Computed values

uncovered (100) face of Si₀.₅Ge₀.₅, reconstructed into asymmetric dimers with primitive (2×2) periodicity, surface Si atom (bonded to Si and 2 Ge, and to I of the adsorbate; 0.6 Å below the adsorbate-free surface's top heavy atom) beside reacted SiH2I2 (split into H2ISi (on Ge and Si) and I (on Si)), coverage = 0.82/nm2; r2SCAN+rVV10 (remark: one random arrangement of the alloy; other products may be lower); Si–Si bond length 2.34 angstrom; d_min(Si–Ge) 2.41 angstrom; longest Si–Ge bond length 2.50 angstrom; Si(surface)-I(adsorbate) bond distance 2.77 angstrom
HCl on the fully C–H terminated 4H-SiC(000-1) surface, adsorbed without dissociation, 1.02/nm²; CCSD(T)-corrected RPA+rSE//r2SCAN+rVV10 (remark: not checked against measurements); E_ads (negative for stable adsorption) -0.15 eV
clean copper (111) surface, reaction SiMe2(nBu)(NMe2) → C8H20NSi* + H* (by C-H scission; SiMe2(nBu)(NMe2) = butyl(dimethylamino)dimethylsilane), 1.48 nm² surface unit cell, gas-phase pressure of 10 Pa; transition-state theory on optB88-vdW//r2SCAN+rVV10 (remark: r2SCAN+rVV10 missed its lab check on sticking probabilities; a lower path may exist; assumes that the H is carried off); log10 of the net rate per site in s⁻¹ at 150 °C, ignoring competing reactions -4.8; log10 of the net rate per site in s⁻¹ at 250 °C, ignoring competing reactions -4.6; log10 of the net rate per site in s⁻¹ at 350 °C, ignoring competing reactions -4.3; log10 of the net rate per site in s⁻¹ at 450 °C, ignoring competing reactions -4.1
gaseous LaCl2I, name: dichloroiodolanthanum; B2GP-PLYP-D3(BJ)//ωB97X-D3(BJ) (remark: not checked against measurements); adiabatic ionisation energy 9.08 eV; electron affinity (adiabatic) 1.64 eV
amorphous InGaZnO₄ quenched at 3 K/ps, Zn atom (bonded to 4 O; 3.34 Å from the defect) at interstitial H (charge -1; as H on metal; nearest metals Zn at 1.7 Å, Ga at 1.8 Å, Ga at 3.0 Å, Zn at 3.3 Å and Ga at 3.3 Å); LAK on r2SCAN geometries (remark: such values missed their lab check; a learned potential made the glass; usually not the lowest form at this charge; includes a lasting rearrangement of the glass); nuclear quadrupole coupling constant C_Q of ⁶⁷Zn 23.3 MHz
gaseous MoO2Cl(OEt)⁻, doublet, anion of: chloro(ethoxo)dioxomolybdenum; ωB97X-D3(BJ); Hirshfeld charge of the molybdenum atom 0.71 e; Hirshfeld charge on each terminal O atom bonded to the central Mo -0.48 e; Hirshfeld charge of the chlorine atom -0.39 e; partial charge of the coordinated ethoxy group in the Hirshfeld scheme -0.36 e; Hirshfeld Nα − Nβ for the Mo atom 0.79; Hirshfeld atomic spin population of each lone oxygen atom on the central molybdenum 0.03
AlCl₃ on clean β-Si₃N₄(0001), adsorbed without dissociation, 0.67/nm²; HSE06-D3//r2SCAN+rVV10 (remark: not checked against measurements; the surface is metastable, as it has a lower form; at best metastable, as a reacted form is lower in r2SCAN+rVV10); ΔE_ads relative to ½ Al₂Cl₆(g) -3.79 eV
interstitial O in amorphous In-Ga-Zn oxide (In:Ga:Zn = 1:2:1), at a site where it rests at charge 0 as a peroxide ion, with O bonded to Ga at 1.97 Å, Zn at 2.06 Å, and O bonded to In at 2.15 Å, In at 2.16 Å, Fermi level at the conduction band minimum, against ½O2; HISS (remark: a learned potential made the glass; not checked against measurements, and a related check on crystals missed; one site in one model); ΔEf (charge 0) 0.57 eV; ΔEf (charge -2) -1.82 eV
the aqueous reaction Si(OH)2(CH3)(OSiH3) + NH2OH → Si(OH)2(CH3)(ONH2) + SiH3(OH), undissociated molecules at 1 mol/L in pure water, no explicit solvent; PBE0-D3(BJ)/SMD//B3LYP-D4 (remark: checked against only a few measurements); free energy of reaction ΔGr (T = 25 °C) 20.0 kJ/mol
clean (111) surface of platinum, one impact of a neutral 6.8 eV Xe atom, angle to normal: 30°, impact parameters: 1.75 Å and 1.50 Å (two top-layer Pt atoms), slab temperature: 0 K, time: at max. force on projectile; DFT-r2SCAN (remark: not checked against measurements; one trajectory, not a mean); relative potential energy (reference: substrate at rest, projectile far from the surface) 2.56 eV
reaction Ir(MeCp)(cod)(g) + 127/8 O2(g) → Ir(s) + 14 CO2(g) + 23/4 H2(g) + 15/4 H2O(g), cod: 1,5-cyclooctadiene; ωB97M-V with measured sublimation enthalpies (remark: this method missed its lab check); 298 K reaction enthalpy -66.60 eV
hydroxylated monoclinic HfO2(-111), with 2.3 terminal OH and 2.3 bridging OH per nm², C atom (bonded to 3 H and Al, and to Hf of the surface; one of 2 alike) of intact adsorbed AlMe3, coverage 0.76 per nm²; PBEsol ΔSCF on r2SCAN+rVV10 geometries (remark: its lab check passed, but had no case like this); C 1s core-electron binding energy (CEBE) from the adsorbate-free substrate's vacuum level on a scale anchored to one measured line 288.22 eV
isolated S⁰–Lu⁰ atom pair, lowest state found, referenced to the free atoms; scalar-relativistic Hartree-Fock (remark: not checked against measurements); interaction potential at an internuclear distance of 1.2 Å 53.93 eV; interaction potential at an internuclear distance of 1.3 Å 35.86 eV; interaction potential at an internuclear distance of 1.4 Å 23.73 eV; interaction potential at an internuclear distance of 1.5 Å 15.31 eV; interaction potential at an internuclear distance of 1.6 Å 8.949 eV; interaction potential at an internuclear distance of 1.8 Å 1.214 eV
amorphous TiO2, reaction Ti-O + H2 → Ti-H + H-O of one molecule with one Ti-O bond, mean over 3 typical bonds; r2SCAN+rVV10 (remark: this method missed its lab check on reaction energies; a learned potential made the glass; the search is unsure in glasses with a metal; reducing the cations instead may be far more favourable; at some sites the attacked bond doesn't fully break; at some sites it includes a lasting rearrangement of the glass); reaction energy ΔE referenced to the isolated molecule and the bare glass, negative if favorable 1.56 eV
CdI2-type HfS₂, N replacing S (N_S), each chemical potential set to the energy per atom of the pure element; rev-vdW-DF2 with HSE06 band edges (remark: not checked against measurements); defect formation energy with EF halfway between the VBM and CBM 1.03 eV; defect charge state q (EF at midgap) -1 e
clean tungsten (110) surface, reaction [C3H9O3Si]* + Hf(NMe2)4 → NMe2* + [C3H9O3Si]Hf(NMe2)3* (Hf(NMe2)4 = tetrakis(dimethylamido)hafnium) at a full inhibitor layer of trimethoxy(phenyl)silane (bound by SiPh(OMe)3 → SiC9H13O3* + ½ H2; 1.3 per nm²), 1.48 nm² periodic slab model; r2SCAN+rVV10 (remark: not checked against measurements); ΔEr for forming the adsorbed products from the non-interacting reactants -1.42 eV
clean molybdenum (110) surface, reaction [O]* + MoCl5 → Cl* + [O]MoCl4* at a full inhibitor layer of pivalic acid (bound by tBuCOOH → C5H9O* + O* + ½ H2; 2.6 per nm²), 1.54 nm² surface unit cell, gas-phase pressure of 10 Pa; transition-state theory on r2SCAN+rVV10 (remark: not checked against measurements; from a constrained structure, not a true saddle; other bonds change too; the adsorbed precursor is ionized, so this holds only at about one per cell; the product can fall back, so it assumes a further step that takes 1 s; the rate leaves out the wait in a deeper state, so may be far too fast; the top may be a constrained point on the way into the layer; with estimated vibrations); log10 of the net rate per site in s⁻¹ at 250 °C, ignoring competing reactions 4.1; log10 of the net rate per site in s⁻¹ at 400 °C, ignoring competing reactions 1.1; log10 of the net rate per site in s⁻¹ at 550 °C, ignoring competing reactions -1.7
Cu₂O [Pn-3m, No. 224], Mo replacing Cu (Mo_Cu); DFT-r2SCAN; shortest Mo–O separation, defect charge +1 1.74 angstrom; off-center distance of the Mo dopant, charge state +1 0.32 angstrom; shortest Mo–O separation, defect charge 0 1.75 angstrom; off-center distance of the Mo dopant, charge state 0 0.52 angstrom; shortest Mo–O separation, defect charge -1 1.75 angstrom; off-center distance of the Mo dopant, charge state -1 0.51 angstrom
Hf5Si3 [P63/mcm], r2SCAN structure; r2SCAN + spin-orbit coupling + Boltzmann transport with a constant relaxation time (remark: the same calculation in r2SCAN missed its lab check on Hall coefficients for a constant mean free path; the mean Hall coefficient's sign depends on the scattering that is assumed); weak-field ordinary Hall coefficient at 295 K with the magnetic field along the a axis -0.933 ×10⁻¹⁰ m³/C; ordinary weak-field Hall coefficient at 295 K with the field along the c axis (negative for electron-like carriers) 7.37 ×10⁻¹⁰ m³/C; ordinary Hall effect (OHE) coefficient averaged over orientations at 295 K (weak field, negative for electrons) 1.83 ×10⁻¹⁰ m³/C
NiSi₂, close-packed A-step edge (square microfacet) on the (111) face, fluorite structure, unreconstructed, terrace ending in a whole Si-Ni-Si layer, one layer high, from the vicinal (335) surface with terraces 12.1 Å wide, second lowest-energy edge termination in PBEsol at midway chemical potentials, whose least coordinated atom is Si with 5 neighbours, with 1 more Si atom per period than the crystal and its terraces would have, mean over the Ni atoms with 7 neighbours within 2.80 Å; DFT-PBEsol; atomic shift from the bulk-truncated position perpendicular to the vicinal plane (positive toward the vacuum) -0.04 angstrom; mean bond-length relaxation (d − d_bulk)/d_bulk -0.7 %; mean energy of the filled d states (EF set to zero) -3.27 eV
α-SnO [P4/nmm], Hf on Sn's site; DFT-HSE06 (remark: a further charge may be stable; this method missed its lab check); q_min (lowest stable charge state) 0.00 e
gas-phase dissociative ionization e⁻ + AlH(OEt) → Al(OEt) + H⁺ + 2 e⁻; B2GP-PLYP-D3(BJ)//ωB97X-D3(BJ) (remark: not checked against measurements); thermodynamic energy threshold E_thr at 0 K 15.00 eV
substitutional Au on the W site in freestanding 2H-WSe₂ monolayer; r2SCAN+rVV10 (remark: a lower bound, as the guest's own compounds aren't counted; not checked against measurements); formation energy in charge state 0, W-rich conditions, with Au in equilibrium with fcc Au 5.45 eV; formation energy in charge state 0, Se-rich conditions, with Au in equilibrium with fcc Au 3.83 eV
gas-phase reaction GaCl2(NH2) → GaCl(NH2) + Cl; ωB97M(2)//PBE0-D3(BJ) (remark: not checked against measurements); ΔH_diss(298 K) of the bond 424.2 kJ/mol
gas-phase bond fission of NbF₅(AsH₃) yielding NbF₄(AsH₃) + F; ωB97M-V//ωB97X-D3(BJ) (remark: not checked against measurements); bond dissociation energy (BDE) at 0 K 5.25 eV
amorphous In-Ga-Zn-O (In:Ga:Zn = 4:1:1), In atom (bonded to 6 O; 3.44 Å from the defect) at interstitial H (charge -1; as a hydroxyl; nearest metals Zn at 2.3 Å, Ga at 2.5 Å, In at 2.5 Å, Zn at 2.7 Å and Ga at 2.8 Å); DFT-r2SCAN (remark: such values missed their lab check, which had only other elements; a learned potential made the glass; it may ionize in a larger cell; metals trap two of the electrons, and in HSE06 such forms are almost never as stable as charge +1; the sign means little, as η is near 1); ¹¹⁵In NQCC (C_Q) -212 MHz; ηQ 0.99
the reaction SiH2I* → SiH2* + I* on Si-terminated Mo3Si(110); RPBE//rev-vdW-DF2; activation barrier relative to the adsorbed reactant 0.24 eV
CH₃CNCH₃ on Al-terminated RuAl(100); optB88-vdW//rev-vdW-DF2 (remark: the same calculation in rev-vdW-DF2 missed its lab check); formation energy referenced to gas-phase CH₄, NH₃ and H₂ 2.06 eV
CaCu5-type Cu₅Sr, r²SCAN geometry; LAK; G/A (ballistic) across (0001) 0.847 ×10¹⁵ S/m²; G/A (ballistic) across (10-10) 0.574 ×10¹⁵ S/m²; G/A (ballistic) across (11-20) 0.599 ×10¹⁵ S/m²; G/A (ballistic) across (10-11) 0.803 ×10¹⁵ S/m²
ZnMe2 adsorbed on hydroxylated wurtzite ZnO(0001), with 5.6 bridging OH per nm², coverage 0.92 per nm², reacted: split into ZnCH3 (on O) and CH3 (on Zn), 1 Zn-C bond opened; rev-vdW-DF2//r2SCAN+rVV10 (remark: not checked against measurements; the slab has an unscreened polarization field; other products may be lower); reactive adsorption energy E_ads vs. gas-phase adsorbate (more negative = stronger binding) -1.43 eV
the gas-phase dissociative ionization e⁻ + PhPO3H2 → Ph⁺ + PO(OH)2 + 2 e⁻, parent molecule: phenylphosphonic acid; B2GP-PLYP-D3(BJ)//ωB97X-D3(BJ) (remark: not checked against measurements); thermodynamic energy threshold E_thr at 0 K 12.53 eV
amorphous In-Ga oxide (In:Ga = 2:1), In atom (bonded to 5 O at 2.09 to 2.52 Å), defect-free, quenched sample 2; DFT-r2SCAN (remark: such values missed their lab check, which had only other elements; a learned potential made the glass); ¹¹⁵In NQCC (C_Q) -218 MHz; ηQ 0.80